First-principles data

compound & space group & functional & computed least direct gap [eV] \\
\hline
tetragonal NaCuSnSe₂ & P4/nmm, tetragonal & HSE06 hybrid DFT & 0.67 \\